Task: estimate the transition-state theory on RPBE result for a single Ru adatom on Co(0001) with Sb in a quarter of its top layer (remark: not checked against measurements; the adatom is metastable, as it's lower once it enters or rearranges the surface; the added element's arrangement is assumed).
Answer: surface-diffusion hop rate per path, lowest-barrier direction, 25 °C 590000 s⁻¹, surface-diffusion hop rate per path, lowest-barrier direction, 100 °C 1.1e+07 s⁻¹, surface-diffusion hop rate per path, lowest-barrier direction, 250 °C 3.3e+08 s⁻¹ and surface-diffusion hop rate per path, lowest-barrier direction, 400 °C 2.2e+09 s⁻¹

Q: What does transition-state theory on RPBE with r2SCAN+rVV10's prefactor give for Cu adatom (single) on Cu(111), top layer Cu_3Ti in composition (remark: not checked against measurements; the added element's arrangement is assumed)?
A: The surface-diffusion hop rate per path, lowest-barrier direction, 25 °C is 1.7e+07 s⁻¹, the surface-diffusion hop rate per path, lowest-barrier direction, 100 °C is 1.9e+08 s⁻¹, the surface-diffusion hop rate per path, lowest-barrier direction, 250 °C is 2.9e+09 s⁻¹ and the surface-diffusion hop rate per path, lowest-barrier direction, 400 °C is 1.3e+10 s⁻¹.

Q: What does transition-state theory on r2SCAN+rVV10 with PBEsol's prefactor give for a single Mo adatom on the Ru(0001) surface whose outermost layer is one-quarter Co (remark: not checked against measurements; the added element's arrangement is assumed)?
A: The surface-diffusion hop rate per path, lowest-barrier direction, 25 °C is 6.7 s⁻¹, the surface-diffusion hop rate per path, lowest-barrier direction, 100 °C is 1500 s⁻¹, the surface-diffusion hop rate per path, lowest-barrier direction, 250 °C is 680000 s⁻¹ and the surface-diffusion hop rate per path, lowest-barrier direction, 400 °C is 2e+07 s⁻¹.

Task: estimate the transition-state theory on r2SCAN+rVV10 result for a single fluorine atom on the (110) face of tungsten (remark: this method missed its lab check on barriers; only a scale, as the barrier is under 3 kT).
Answer: surface-diffusion hop rate per path, lowest-barrier direction, 25 °C 9.7e+11 s⁻¹, surface-diffusion hop rate per path, lowest-barrier direction, 100 °C 1.2e+12 s⁻¹, surface-diffusion hop rate per path, lowest-barrier direction, 250 °C 1.5e+12 s⁻¹ and surface-diffusion hop rate per path, lowest-barrier direction, 400 °C 1.7e+12 s⁻¹

Q: What does transition-state theory on r2SCAN+rVV10 give for a lone Au ad-atom directly on AlN(10$\bar{1}$0), with no layer in between (remark: this method missed its lab check on barriers)?
A: The surface-diffusion hop rate per path, lowest-barrier direction, 25 °C is 1500 s⁻¹, the surface-diffusion hop rate per path, lowest-barrier direction, 100 °C is 110000 s⁻¹, the surface-diffusion hop rate per path, lowest-barrier direction, 250 °C is 1.6e+07 s⁻¹ and the surface-diffusion hop rate per path, lowest-barrier direction, 400 °C is 2.6e+08 s⁻¹.

Q: What does transition-state theory on RPBE with r2SCAN+rVV10's prefactor give for a single Cu adatom on the Mo(110) surface whose outermost layer is one-quarter Ag (remark: not checked against measurements; the added element's arrangement is assumed)?
A: The surface-diffusion hop rate per path, lowest-barrier direction, 25 °C is 1800 s⁻¹, the surface-diffusion hop rate per path, lowest-barrier direction, 100 °C is 120000 s⁻¹, the surface-diffusion hop rate per path, lowest-barrier direction, 250 °C is 1.4e+07 s⁻¹ and the surface-diffusion hop rate per path, lowest-barrier direction, 400 °C is 2e+08 s⁻¹.

Task: estimate the transition-state theory on r2SCAN+rVV10 result for a single Mo adatom on Ir(111) with a quarter monolayer of I (remark: not checked against measurements; the adatom is metastable, as it's lower once it enters or rearranges the surface; the slab's magnetism may be an artefact; the added element's arrangement is assumed; the prefactor is assumed, and may be tenfold off).
Answer: surface-diffusion hop rate per path, lowest-barrier direction, 25 °C 380 s⁻¹, surface-diffusion hop rate per path, lowest-barrier direction, 100 °C 54000 s⁻¹, surface-diffusion hop rate per path, lowest-barrier direction, 250 °C 1.7e+07 s⁻¹ and surface-diffusion hop rate per path, lowest-barrier direction, 400 °C 4.2e+08 s⁻¹

Q: What does transition-state theory on RPBE with r2SCAN+rVV10's prefactor give for a single Cu adatom on Ta(110) under 3% of biaxial tension (remark: not checked against measurements)?
A: The surface-diffusion hop rate per path, lowest-barrier direction, 25 °C is 9.8e+06 s⁻¹, the surface-diffusion hop rate per path, lowest-barrier direction, 100 °C is 1e+08 s⁻¹, the surface-diffusion hop rate per path, lowest-barrier direction, 250 °C is 1.4e+09 s⁻¹ and the surface-diffusion hop rate per path, lowest-barrier direction, 400 °C is 6.1e+09 s⁻¹.

Q: What does transition-state theory on RPBE with PBEsol's prefactor give for Cu on Rh(111)-supported pseudomorphic bilayer Ir (one adatom) (remark: not checked against measurements; the added element's arrangement is assumed)?
A: The surface-diffusion hop rate per path, lowest-barrier direction, 25 °C is 1.4e+10 s⁻¹ and the surface-diffusion hop rate per path, lowest-barrier direction, 100 °C is 3.9e+10 s⁻¹.